Simulation summary

reactant complex of the gas-phase oxidative addition Ir(acac)(CO) + GeH4 → IrH(GeH3)(acac)(CO), singlet; acac: acetylacetonate; ωB97M-V//ωB97X-D3(BJ) (remark: not checked against measurements); relative enthalpy at 298 K (vs. separated reactants): -10.7 kJ mol⁻¹